DFT results

formula & space group & case & theory & electronic DOS in a window of about ±0.4 eV centered on the Fermi energy [states/eV per atom] & spin polarisation near the Fermi level [%] & net spin magnetization integrated over the cell [μ_B] & maximum spin magnetic moment on a single atom [μ_B] \\
\hline
CaMn4Al8 & Immm & neutral Ca-on-Al antisite (12-fold site), 26-atom cell & mTASK & 0.448 & -43.84 & 24.57 & 3.351 \\
VTeSe$_{4}$ & #12 & Bi on the Te site ($\mathrm{Bi_{Te}}$), 1/6 substitution & r2SCAN & 0.356 & 36.55 & 6.585 & 1.558 \\